Simulation summary

With r²SCAN, we obtain for TbTl (Pm-3m) an ε_2^inter(0.5 eV) of 19, an ε_2^inter(0.75 eV) of 34, an ε_2^inter(1 eV) of 48, an ε_2^inter(1.25 eV) of 40, an ε_2^inter(1.5 eV) of 32 and an ε_2^inter(2 eV) of 25. With r²SCAN, we obtain for the Yb-Rh-Ga compound Yb3Rh3Ga8 (Immm) an ε_2^inter(0.5 eV) of 102, an ε_2^inter(0.75 eV) of 55, an ε_2^inter(1 eV) of 35, an ε_2^inter(1.25 eV) of 33, an ε_2^inter(1.5 eV) of 22 and an ε_2^inter(2 eV) of 17. With r²SCAN, we obtain for the Pa-Os-In compound Pa2Os2In (P4/mbm) an ε_2^inter(3 eV) of 22 and an ε_2^inter(5 eV) of 13. Calculations on the Sc-Pd-Zn compound ScPd6Zn5 (Cmmm) with r²SCAN yield an ε_2^inter(0.5 eV) of 53, an ε_2^inter(0.75 eV) of 35, an ε_2^inter(1 eV) of 24, an ε_2^inter(1.25 eV) of 24, an ε_2^inter(1.5 eV) of 21 and an ε_2^inter(2 eV) of 15. With r²SCAN, we obtain for the Sr-Au-Zn compound Sr2Au3Zn5 (P-4m2) an ε_2^inter(0.5 eV) of 85, an ε_2^inter(0.75 eV) of 50, an ε_2^inter(1 eV) of 40, an ε_2^inter(1.25 eV) of 32, an ε_2^inter(1.5 eV) of 20 and an ε_2^inter(2 eV) of 15. Calculations on TiMnGe (P-62m) with r²SCAN yield an ε_2^inter(3 eV) of 14 and an ε_2^inter(5 eV) of 9.3. With r2SCAN+rVV10, we obtain for RbCd4As2P (R-3m) an ε_2^inter(3 eV) of 13 and an ε_2^inter(5 eV) of 7.9. With r²SCAN, we obtain for the Ba-Sr-Pt compound Ba3SrPt8 (R3m) an ε_2^inter(0.5 eV) of 36, an ε_2^inter(0.75 eV) of 22, an ε_2^inter(1 eV) of 21, an ε_2^inter(1.25 eV) of 19, an ε_2^inter(1.5 eV) of 23 and an ε_2^inter(2 eV) of 30. Calculations on the Rh-Zn-Ga compound RhZn4Ga (C2/c) with r²SCAN yield an ε_2^inter(0.5 eV) of 67, an ε_2^inter(0.75 eV) of 42, an ε_2^inter(1 eV) of 39, an ε_2^inter(1.25 eV) of 35, an ε_2^inter(1.5 eV) of 32 and an ε_2^inter(2 eV) of 29. With r²SCAN, we obtain for Ti2Ta2Zn (Fmmm) an ε_2^inter(3 eV) of 14 and an ε_2^inter(5 eV) of 10. Calculations on the Ca-Pd-Bi compound CaPd15Bi4 (P4/mmm) with r²SCAN yield an ε_2^inter(0.5 eV) of 85, an ε_2^inter(0.75 eV) of 45, an ε_2^inter(1 eV) of 35, an ε_2^inter(1.25 eV) of 29, an ε_2^inter(1.5 eV) of 28 and an ε_2^inter(2 eV) of 34. With r²SCAN, we obtain for the titanium tantalum gallium carbide Ti2TaGaC2 (P63/mmc) an ε_2^inter(0.5 eV) of 48, an ε_2^inter(0.75 eV) of 36, an ε_2^inter(1 eV) of 31, an ε_2^inter(1.25 eV) of 31, an ε_2^inter(1.5 eV) of 30 and an ε_2^inter(2 eV) of 22.